Simulation summary

Within r²SCAN on HSE06 geometries, substitutional zirconium on the hafnium site next to the nitrogen interstitial in m-HfO2 (charge +2, spin 1/2, about C1 symmetry, nucleus: Hf with 7 O at 2.02 to 2.24 Å and 1 N at 2.59 Å, 2.59 Å from the atom with the most spin) is found to have a ∫(ρ↑ − ρ↓) dV over the atom's Voronoi cell of 0.001 electrons.

Within r²SCAN+rVV10, a bilayer of GaSe-type Ga2SSe (S-Ga-Ga-Se from the bottom) on GaSe sliding from AbbA BaaB to AbbA CbbC stacking (atomic planes listed from the bottom, A/B/C for anions, layers strained to share one in-plane unit cell) (remark: not checked against measurements) is found to have an interlayer binding energy (in AbbA BaaB stacking) of 14.89 meV/Å², an energy barrier to sliding out of AbbA BaaB stacking of 14.61 meV per unit cell, a sliding barrier per area (out of AbbA BaaB stacking) of 1.228 meV/Å² and a barrier to slide out of AbbA CbbC stacking of 13.18 meV per unit cell.

The etch step SOCl2(g) → Cl (on 1 Si) + SOCl (on 1 Ge) (SOCl2 breaking its S-Cl bond) on bare Si0.5Ge0.5(100), with buckled dimers (p(2×2)) (1.22 nm² cell) was studied in r²SCAN+rVV10 (remark: not checked against measurements; no saddle was found; one random arrangement of the alloy; the barrier from the intact adsorbed state is unknown), where its Ea from the start of the path equals 0.00 eV.

Cleavage through a sheet of Ni on Ti sites in the (100) plane of TiN (Fm-3m) (2.79 Ni per nm² or 1 per 4 primitive cells of the plane, neutral cell, cut between atomic planes 2.12 Å apart, with Ti and N outermost on both sides) was studied in RPBE on rescaled r²SCAN geometries (remark: not checked against measurements), where its change in rigid work of separation per Ni atom relative to the pure crystal equals -0.15 eV, its rigid-block cohesive strength estimated at the separation of maximum traction in r2SCAN equals 25.4 GPa and its relative change in maximum cleavage stress with respect to the pristine crystal, estimated at the separation where the r²SCAN traction peaks equals -5.5 %.

polar orthorhombic (Pca21) HfO2 with Ba on 6.25% of the cation sites and compensating vacancies on 3.12% of the O sites ((111) epitaxial film, +2% biaxial strain, alloy modeled by one Hf30Ba2O62 SQS) was studied in r²SCAN (remark: not checked against measurements), where its calculated energy band gap (counting any defect levels) equals 4.5 eV.

Within PBEsol on r²SCAN geometries, the iron interstitial in Nb4N3 (I4/mmm) (remark: not checked against measurements) is found to have a Fe defect formation energy (reference: elemental bulk Fe) of 2.94 eV.

an extra Mn atom in organosilicate glass (SiCOH) with one methyl group to each Si (charge +1, mean over cells' lowest sites) was studied in r²SCAN (remark: this method missed its lab check; the glass is a bond-switching model), where its nearest-neighbour distance from Mn equals 2.23 Å.

Within HSE06 on r²SCAN geometries, an O atom (bonded to 4 In; 3.28 Å from the defect) at an O vacancy with one H 2.5 Å away (charge -1; as H on metal; the missing O was bonded to 2 In and 1 Ga; the metals nearest to the vacant site are In at 1.4 Å, Ga at 1.6 Å, In at 2.2 Å, In at 3.2 Å and In at 3.5 Å) in amorphous indium gallium zinc oxide with an atomic ratio of In:Ga:Zn = 10:1:1 (remark: such values missed their lab check; a learned potential made the glass; metals trap two of the electrons, and in HSE06 such forms are almost never as stable as charge +1) is found to have a NQCC C_Q for ¹⁷O of 0.86 MHz.

Substitutional sodium on the zinc site next to substitutional sulfur on the oxygen site in B4 ZnO (charge 0, spin 1/2, about C3v symmetry, nucleus: S with 3 Zn at 2.28 Å and 1 Na at 2.60 Å, part of the defect and with the most spin) was studied in PBEsol on HSE06 geometries (remark: this charge is never the stable one; not a gapped ground state in this method), where its ³³S nuclear quadrupole coupling constant equals -7.82 MHz and its ∫(ρ↑ − ρ↓) dV over the atom's Voronoi cell equals 0.299 electrons.

An ordered monolayer of the aminosilane C10H17NSi (O-H* + R-SiMe2(NMe2) → O-SiMe2R* + HNMe2, R = phenyl) on fully OH-capped 4H-SiC(0001) surface, one OH per topmost Si (molecular coverage 2.44 nm⁻², 1 per periodic cell) was studied in rev-vdW-DF2 (remark: this kind of calculation missed its lab check; on the hexagonally stacked one of this polytype's two terraces), where its ML thickness (top atom of uncoated substrate to top atom of film, leaving out H) equals 5.1 Å.

Within rev-vdW-DF2, the surface step CpAlCl2(a) → AlCl2(a) + Cp(a) on an IrAl(110) slab terminated by both Al and Ir (remark: this method missed its lab check; an adsorbate's ring lies on the surface, and has nearly left its metal) is found to have a forward activation barrier from the adsorbed reactant of 0.90 eV.

Within r²SCAN ΔSCF on r²SCAN+rVV10 geometries, an N atom (bonded to 2 C and Si, and to Cu of the surface; one of 2 alike) of intact adsorbed SiMe2(NMe2)2 on bare Cu(100) slab (areal coverage of 0.99 per square nanometer) (remark: not checked against measurements) is found to have an initial-state part of the N 1s shift (relative to N bonded to 2 C and Si in gaseous SiMe2(NMe2)2, after adding the adsorbate-free surface's work function) of 2.81 eV.

SiCl2* → SiCl* + Cl* on F-precovered, Si-terminated Mo3Si(110) (14.8 F/nm²) (supercell area of 1.35 nm²) was studied in optB88-vdW//rev-vdW-DF2 (remark: the same calculation in rev-vdW-DF2 missed its lab check on clean surfaces' barriers; the layer has a lower arrangement that the search missed; the barrier may be too high, as the path starts above the reactants' lowest state; the surface itself rearranges; counts from the reactant's rearranged layer; the top may be too high, as its layer is in a higher form than the reactant's; may include a further rebuilding of the surface; only an estimate, as no saddle converged), where its change in apparent activation energy relative to the clean surface, both measured from the gas phase equals 1.57 eV.

Within RPBE//rev-vdW-DF2, atomic H adsorbed on Ni-terminated δ-Ni2Si(100) (axes b < a < c) precovered with 9.6 SiCl per nm² (1.05 nm² cell) (remark: the same calculation in rev-vdW-DF2 missed its lab check on clean surfaces; an adsorbed state may be short-lived) is found to have an E_form (ref. H2(g)) of 0.48 eV and a shift in adsorption energy vs. the clean surface (positive if weaker) of 0.66 eV.

Within optB86b-vdW on r²SCAN geometries, vacancy-mediated niobium diffusion in Zr (P63/mmc) (replacing zirconium, with a zirconium-site vacancy as its partner) (remark: the same calculation in r2SCAN missed its lab check on differences between solutes) is found to have an activation energy for diffusion including vacancy formation, thermal equilibrium vacancies of 2.71 eV and a Q at fixed vacancy concentration of 0.54 eV.

Within HSE06 on r²SCAN+rVV10 geometries, the 180° DW on (010) in o-Hf0.5Zr0.5O2 (Pca21) (with the tetragonal pattern reversed and the polar layers in register, which is locally Pbca, cations ordered in planes that alternate along c) (remark: not checked against measurements) is found to have a σDW of -12.4 mJ/m².